Calculated properties

BiCrS3 in R3c / hybrid DFT (HSE06) / band gap by HSE06: 0.82 eV